Simulation summary

Compound; Symmetry; Case; Functional; Remark; Result
nitrogen adatom on the aluminum-terminated RuAl(100) surface; -; -; rev-vdW-DF2; -; "shortest bond from adsorbate N to surface Al 2.04 Å; shortest bond from adsorbate N to surface Ru 2.33 Å"
hexagonal aluminum nitride; P63mc, hexagonal; C_Al at the (10-10) IDB* inversion domain boundary, charge +1; r²SCAN; not checked against measurements; "segregation energy (on the site nearest the fault plane, negative if bound) -0.169 eV; segregation energy (on the lowest site near the fault, negative if bound) -0.177 eV"
amorphous Si40C44H60 (SiC:H, [H] = 42 at.%); -; reaction Si-H + H2 → Si-H + H2 of one molecule with one Si-H bond, at one 1.5 Å bond picked for a low product, with the attacked Si bonded to 1 H and 3 C, and the leaving H to 1 Si; r2SCAN+rVV10; "not checked against measurements; the glass is a bond-switching model"; energy of the molecule beside the bond before it reacts (relative to the free gas and the empty glass) -0.08 eV
reaction Ir(Cp)* + O* → Ir* + cyclo[CH(O)CHCHCHCH]* on Ir(211); -; -; RPBE//rev-vdW-DF2; "the saddle is only one stage's, and another may be higher; a much lower path may exist; DFT didn't follow the whole path"; activation barrier from the separately adsorbed reactants 2.47 eV
an isolated pair of neutral O and Sr atoms; -; lowest electronic state found, head-on collision, by centre-of-mass energy; scalar-relativistic ωB97M-V; not checked against measurements; "distance of closest approach (at 1 eV) 1.434 Å; distance of closest approach (at 3 eV) 1.375 Å; distance of closest approach (at 10 eV) 1.241 Å; distance of closest approach (at 30 eV) 1.061 Å; distance of closest approach (at 100 eV) 0.846 Å; distance of closest approach (at 300 eV) 0.643 Å"
tetragonal (P42/nmc) Hf0.5Zr0.5O2 with Sr on 6.25% of the cation sites and compensating vacancies on 3.12% of the O sites; -; clamped to the polar phase's (111) plane at 0% biaxial strain, in its own lowest orientation, one quasi-random Hf15Zr15Sr2O62 cell; r²SCAN; "not checked against measurements; the tetragonal cell is distorted, and is tetragonal only on average"; mean optical permittivity 4.78
OH-terminated amorphous Al2O3 (7.2 OH nm⁻²); -; "reaction O-[C3H9Si]* + GaCl3 → O-GaCl2* + [C3H9Si]Cl at a full inhibitor layer of (dimethylamino)trimethylsilane (bound by SiMe3(NMe2) + H* → SiC3H9* + C2H7N; 2.7 per nm²), 1.11 nm² cell, gas at 10 Pa"; transition-state theory on HSE06-D3(BJ)//r2SCAN+rVV10; "not checked against measurements; one patch of a glass that a learned potential made; the slab has a lower form; with estimated vibrations"; "log10 of the net rate per site in s⁻¹, ignoring competing reactions (150 °C) -6.5; log10 of the net rate per site in s⁻¹, ignoring competing reactions (250 °C) -3.3; log10 of the net rate per site in s⁻¹, ignoring competing reactions (350 °C) -2.8"
an O vacancy with added F near the interface of amorphous SiO2 on amorphous InGaZnO4; -; 1.3 Å into the amorphous InGaZnO4 from interface 1; r²SCAN; "one site in one model; a lower structure may be missing; not checked against measurements"; "binding energy (positive if bound) relative to interstitial F 5.1 Å into the amorphous InGaZnO4 (Fermi level at the VBM of amorphous InGaZnO4) 0.60 eV; binding energy (positive if bound) relative to interstitial F 5.1 Å into the amorphous InGaZnO4 (Fermi level at mid-gap of amorphous InGaZnO4) 1.64 eV; binding energy (positive if bound) relative to interstitial F 5.1 Å into the amorphous InGaZnO4 (Fermi level at the CBM of amorphous InGaZnO4) 1.64 eV"
the reaction SiHCl2* → SiCl2* + H* on Ru/Si-terminated CsCl-type RuSi(110); -; -; optB88-vdW//rev-vdW-DF2; not checked against measurements; reaction energy (each species adsorbed separately) 0.14 eV
bare (111) surface of Cu2O; -; ordered monolayer of the carboxylic acid C7H5F9O2 (R-COOH → RCOO* + H*, R = 1H,1H,2H,2H-perfluorohexyl, H* on a surface anion), 3.23 molecules per nm², 1 per cell; rev-vdW-DF2; "not checked against measurements; a non-stoichiometric surface may be more stable; protons moved, so the layer isn't quite the equation's product; includes a rearrangement of the surface"; "reaction energy per molecule (from the uncoated surface and the gas, negative if favourable) -1.96 eV; reaction energy per area (from the uncoated surface and the gas, negative if favourable) -6.3 eV/nm²"
amorphous InGaZnO4 with a low mass density of 4.75 g cm⁻³; -; "O atom (neighbours Zn at 1.95 Å (which has 4 O), In at 2.09 Å (5 O), In at 2.09 Å (3 O); 3.78 Å from the defect) at an O vacancy holding one H (charge 0; as H on metal; the missing O was bonded to 2 In and 1 Ga; nearest metals Ga at 1.7 Å, In at 1.9 Å, Ga at 3.3 Å, In at 3.4 Å and Zn at 3.7 Å)"; LAK on r2SCAN geometries; "not checked against measurements; a learned potential made the glass; this form is never the stable one in HSE06"; "isotropic ¹⁷O hyperfine coupling -84.0 MHz; principal ¹⁷O hyperfine value (smallest in size) -73.0 MHz; principal ¹⁷O hyperfine value (middle in size) -74.0 MHz; principal ¹⁷O hyperfine value (largest in size) -105 MHz"
free-standing TiO2 in the rutile structure (P42/mnm, (101) slab, thickness = 4 cation layers); -; bare; LDA on r2SCAN+rVV10 geometries; "not checked against measurements; these methods wrongly put other TiO2 phases below rutile"; energy relative to the bulk rutile (P42/mnm) phase 521.9 meV per cation
hexagonal vanadium disilicide; P6222, hexagonal; unsupported Ø 0.48 nm nanowire with [0001] axial orientation, made, 9 atoms per repeat, as V3Si6, 300 K, current along the wire; RPBE on rescaled r2SCAN geometries; "not checked against measurements; partly reconstructed from the ideal cut; functionals differ widely on its moments"; "ballistic conductance 1.00 G₀; ballistic conductance per cross-sectional area 0.427 ×10¹⁵ S/m²; ratio to the bulk's ballistic conductance per area 1.03; ratio to the bulk's conductivity (at the same constant relaxation time) 0.778; share of the ballistic conductance in the majority spin channel 50 %"
product-side complex along the gas-phase abstraction path from RuCl4 + SiCl3 to RuCl3 + SiCl4; -; doublet; r2SCAN-D4//ωB97X-D3(BJ); "not checked against measurements; a ground state's spin is unsure"; enthalpy at 298 K relative to the separated reactants -164.8 kJ/mol
O-precovered Ru(0001) (0.25 ML, hcp sites, 2×2); -; "C atom (bonded to H, 2 C and Ru; one of 9 alike) of intact adsorbed RuCp2, coverage 0.99 per nm²"; r2SCAN on r2SCAN+rVV10 geometries; -; "Bader charge of C (ground state) -0.11 e; range of the initial-state C 1s shifts over the like atoms (highest less lowest) 0.13 eV"
wurtzite Al0.75Sc0.25N with B on 12.5% of the cation sites; -; stress-free, one quasi-random Al30Sc12B6N48 cell, uniform polarization reversal through the layered hexagonal structure; r2SCAN+rVV10; "this method missed its lab check; real films switch at far lower fields"; "intrinsic coercive field from the path's steepest slope (forward) 20.0 MV/cm; intrinsic coercive field from the path's steepest slope (backward) 29.7 MV/cm"
splitting of chemisorbed SiClF3 into adsorbed SiClF2 and a fluorine adatom on Si-terminated Mo3Si(110); -; -; rev-vdW-DF2; this method missed its lab check; "activation barrier from the adsorbed reactant 0.61 eV; energy of the transition state relative to the gas-phase reactant 0.34 eV"
monolayer GeS (SnS type); -; at +4% strain along the zigzag axis with the other axis held, relaxed from a polar start; HSE06 on r2SCAN+rVV10 geometries; not checked against measurements; "in-plane 2D polarization 506 pC/m; effective charge of a metal atom over its polar displacement 3.8 e"
gaseous WOF4⁺; -; doublet, cation of: tetrafluorooxotungsten; ωB97X-D3(BJ); -; largest F-W-O angle 120 degrees
bare TiN(100) slab; -; bis(dimethylamino)dimethylsilane adsorbed, 1.16 nm² cell, gas at 10 Pa; transition-state theory on optB88-vdW//r2SCAN+rVV10; not checked against measurements; log10 of the equilibrium fractional coverage by the intact molecule, ignoring reactions (250 °C) -3.9
L11 CuPt; R-3m, rhombohedral; averaged over orientations, single crystal with fully diffuse surfaces; r2SCAN + a Boltzmann size-effect model; "not checked against measurements; its bulk resistivity comes from a calculation that missed its lab check"; "square-wire resistivity at 295 K (5 nm wide) 23.3 μΩ cm; square-wire resistivity at 295 K (10 nm wide) 13.4 μΩ cm; square-wire resistivity at 295 K (20 nm wide) 8.39 μΩ cm; square-wire resistivity at 295 K (50 nm wide) 5.37 μΩ cm"
splitting of chemisorbed HCO into adsorbed CH and an oxygen adatom on Si-terminated TaSi2(10-12); -; -; harmonic transition-state theory on rev-vdW-DF2; this method missed its lab check on barriers; "log10 of the forward rate constant in s⁻¹ (200 °C) 10.6; log10 of the forward rate constant in s⁻¹ (300 °C) 11.1; log10 of the forward rate constant in s⁻¹ (400 °C) 11.4"
C-type scandium oxide; -; Mg interstitial (Mg_i); r2SCAN with HSE06 band edges; "a lower state may be missing; the carriers may be the host's own; the host's gap may be too narrow; the carriers probably lie mostly on the host's atoms"; "transition level above valence band (+2/+1) 4.64 eV; transition level below conduction band (+2/+1) 1.06 eV; transition level above valence band (+1/0) 4.96 eV; transition level below conduction band (+1/0) 0.73 eV"
orthorhombic PtLuSi; Pnma, orthorhombic; r2SCAN structure, axes b < a < c; r²SCAN; -; mean Fermi velocity 6.27 ×10⁵ m/s